DFT results

Formula  Space group  Functional  Remark  Magnetization M [Bohr magnetons per atom]
skutterudite iridium triphosphide  Im-3  r²SCAN  -  0.00
GaPdLi  P-62m  r²SCAN  -  0.00
Ga3AsSe3  R3m  r2SCAN+rVV10  -  0.00
ZrWO4  R-3m  r2SCAN+U  -  0.00
enargite (Cu$_3$AsS$_4$)  -  r²SCAN  -  0.00
AlSiTe$_3$  R-3  rev-vdW-DF2  -  0.00
La$_2$Ba$_3$Ge$_2$Se$_4$  R-3m  r2SCAN+rVV10  -  0.00
hafnium sulfate  P-3m1  optB86b-vdW  -  0.00
epsilon-gallium selenide  -  r2SCAN+rVV10  -  0.00
InO$_4$N  P2/c  r2SCAN+rVV10  -  0.00
DyHS  P4/nmm  r2SCAN+rVV10  4f moments left out  0.00
ZrNa$_2$S$_3$  C2/m  B3LYP  -  0.00
tetragonal lead titanate  -  r²SCAN  -  0.00
GaPd$_5$La$_2$O$_2$  I4/mmm  r²SCAN  -  0.00
Nb5VBi  P4/nmm  r²SCAN  -  0.00
MoNF  P6$_3$mc  r2SCAN+D4  -  0.00
ReW$_2$Ti$_3$Si$_{12}$  P2  r²SCAN  -  0.00
Al$_3$GaN$_4$  Pm  HSE  -  0.00
pentatitanium trisilicide  I4/mcm  GGA-PBEsol  -  0.00
HfLu$_4$Ge$_2$O$_{12}$  C2/m  HSE  -  0.00
Lu3Mg2N4  R-3m  GGA-PBEsol  -  0.00
lead metaniobate  C2/c  r²SCAN  -  0.00
HfCa$_6$S$_8$  Fm-3m  HSE  -  0.00
Be$_8$Ni$_4$Co  R-3m  r²SCAN  the magnetic order is undecided  0.00
U$_2$PbO$_2$  I4/mmm  r²SCAN  -  0.00
LaBaO$_2$  I4$_1$/amd  r²SCAN  -  0.00
Ga2OSe2  Cmc21  r2SCAN+rVV10  -  0.00
V6O7  R-3  r²SCAN  -  0.00
Sb$_3$AsO$_6$  P2$_1$  r2SCAN+rVV10  -  0.00
BePO$_2$N  Cm  r²SCAN  -  0.00
WNbTlO$_6$  F-43m  r2SCAN+U  -  0.00
V$_3$Ta$_3$C  P4/mmm  r²SCAN  -  0.00